{"formula": "HfSn3O8", "sg": "I-42m", "xc": "HSEsol", "theoretical band gap [eV]": 2.93}
{"formula": "Ge2TeSe", "sg": "R3m", "xc": "PBE", "remark": "doubtful: it includes the strain energy of another functional's geometry", "formation energy per atom [eV per atom]": -0.16}
{"formula": "Ba2ZnO3", "sg": "C2/c", "case": "(001) face, 12.4 Å film", "xc": "LDA", "conduction band minimum below the vacuum level [eV]": 1.31}
{"formula": "2H-LiNbS2", "case": "(11-20) face, 6.7 Å film", "xc": "HSE06@PBE", "theoretical smallest valence-to-conduction band gap at the same k-point [eV]": 0.643}
{"formula": "Sb2AsS2", "sg": "C2/m", "case": "V_As^0 defect, 30-atom cell, from the pure elements", "xc": "PBEsol", "formation energy E_f [eV]": 1.37}
{"formula": "VWSi4", "sg": "Cmmm", "case": "(010) face, 3.9 Å film", "xc": "LDA (VWN)", "electronic DOS in a window of about ±0.2 eV centered on the Fermi energy [states/eV per atom]": 1.207}
{"formula": "Pd2SiGe", "sg": "Pmc21", "case": "(010) surface, 12.3 Å film", "xc": "r2SCAN", "electronic DOS in a window of about ±0.2 eV centered on the Fermi energy [states/eV per atom]": 0.402}
{"formula": "Sr3AsBr3", "sg": "Pm-3m", "xc": "LDA", "electron effective mass [m_e]": 0.35}
{"formula": "2H-SiC", "sg": "P63mc", "case": "(10-10) surface, 8.0 Å film, hydrogen-capped", "xc": "PBE", "conduction band minimum below the vacuum level [eV]": 2.03}
{"formula": "A15 trimolybdenum silicide", "sg": "Pm-3n", "case": "H_i^0 defect, 32-atom cell, Si-rich", "xc": "PBE", "formation energy E_f [eV]": 1.11}
{"formula": "SnGeCSi5", "sg": "P1", "case": "neutral Ge-on-C antisite, 32-atom cell", "xc": "LAK", "electronic DOS in a window of about ±0.4 eV centered on the Fermi energy [states/eV per atom]": 0.060}
{"formula": "zinc-blende gallium nitride", "case": "(110) face, 4.8 Å film", "xc": "PBE+D3(BJ)", "conduction band minimum below the vacuum level [eV]": 4.33, "lab value": "GaN (wurtzite, P63mc): electron affinity 4.2 eV"}